tetragonal MoTc4Si3 (I4/mcm), (1 1 0) surface by r²SCAN -> work function 4.84 eV
Nb4NiGe (I422), (103) surface, no spin by r²SCAN -> work function 4.06 eV
tetragonal CsKAs (P4/mbm), (1 1 0) surface by r²SCAN+rVV10 -> work function 1.91 eV
monoclinic HfTi2Nb3 (C2/m), (0 0 1) surface by PBEsol -> work function 3.39 eV
cubic Li2Au (Fm-3m), (1 0 0) surface by PBEsol -> work function 3.18 eV
hexagonal HgCd2 (P63/mmc), (20-23) surface by r²SCAN+rVV10 -> work function 4.12 eV
orthorhombic YNiAlSi (Cmcm), (1 1 1) surface, no spin by r²SCAN -> work function 4.04 eV
half-Heusler LuPtSb (F-43m), (100) surface by r²SCAN -> work function 3.83 eV
cubic VMnCoGa (F-43m), (1 1 0) surface by r²SCAN -> work function 4.56 eV
rhombohedral Ti3W4C7 (R-3m), (10-14) surface by r²SCAN -> work function 4.09 eV
hexagonal LiMoN2 (P63/mmc), (10-12) surface by r²SCAN -> work function 5.29 eV
L10 MgIn, (1 0 1) surface by r²SCAN+rVV10 -> work function 3.85 eV